Compound; Case; Theory; Result
gaseous SnPhCl3; -; PBE0-D3(BJ); "dipole moment 4.34 D; HOMO energy -8.09 eV; calculated HOMO-LUMO gap 6.09 eV; zero-point energy 247.6 kJ/mol; standard entropy at 298 K 459 J/(mol K); harmonic wavenumber of the strongest infrared band 384 cm-1"
gaseous MoH(O)(acac)2(OH); acac: acetylacetonate; ωB97X-D3(BJ); dipole moment 5.21 D
gaseous YH(vinyl)2; name: hydridodivinylyttrium; ωB97M-V without VV10//ωB97X-D3(BJ); dipole moment 1.73 D
gaseous Pt(NH2NH)(CH3)3; -; ωB97X-D3(BJ); dipole moment 2.94 D
N + Se system (two neutral atoms in free space); lowest electronic state found, positive if the Se end is positive; scalar-relativistic r2SCAN; dipole moment (1.5 Å apart) 2.16 D
Tc + Hf system (two neutral atoms in free space); lowest electronic state found, positive if the Hf end is positive; scalar-relativistic r2SCAN; "dipole moment (0.8 Å apart) 0.81 D; dipole moment (0.9 Å apart) 1.18 D; dipole moment (1 Å apart) 1.49 D; dipole moment (1.1 Å apart) 1.58 D; dipole moment (1.2 Å apart) 1.33 D; dipole moment (1.3 Å apart) 0.82 D"
gaseous FeI2; name: iron diiodide; ωB97M-V without VV10//ωB97X-D3(BJ); dipole moment 0.00 D
gaseous SiMe3(OEt); -; PBE0-D3(BJ); "dipole moment 0.94 D; HOMO energy -7.56 eV; calculated HOMO-LUMO gap 7.32 eV; zero-point energy 476.3 kJ/mol; standard entropy at 298 K 431 J/(mol K); harmonic wavenumber of the strongest infrared band 1157 cm-1"